| formula | case | functional | remark | ¹⁷O QCC (C_Q) [MHz] |
|---|---|---|---|---|
| amorphous InGaZnO4 of low density (5.53 g/cm³) | O atom (bonded to 2 In, 1 Ga and 1 Zn at 1.98 to 2.29 Å), defect-free, quenched sample 1 | r²SCAN with semicore states | such values missed their lab check; a learned potential made the glass | -2.48 |